When a C atom (in C4H10Al; bonded to 3 H and C; one of 2 alike) of reacted AlEt3 (split into C4H10Al (on O) and C2H5 (on Si)) on dehydrated amorphous SiO₂ surface exposing strained silicon atoms and bearing 1.4 free OH groups per square nanometer (at a coverage of 0.69/nm²) is calculated with r²SCAN ΔSCF on r²SCAN+rVV10 geometries (remark: not checked against measurements; one small patch, and a learned potential made the glass; the surface is metastable, as it has a lower form; other products may be lower), the shift in carbon 1s binding energy from that of carbon bonded to 3 H and one C in the gas-phase AlEt3 monomer is -0.26 eV, the initial-state part of the C 1s shift (relative to C bonded to 3 H and C in gaseous AlEt3) is 0.41 eV and the final-state (screening) part of the C 1s shift (relative to C bonded to 3 H and C in gaseous AlEt3) is -0.67 eV.